{"compound": "Ta2Nb3TiC6", "space_group": "Pm", "method": "PET-OMat-S (machine-learned potential)", "volume per atom [Å³ per atom]": 11}
{"compound": "Li2SbNbS6", "space_group": "No. 148", "method": "DFT-PBE", "volume per atom [Å³ per atom]": 21}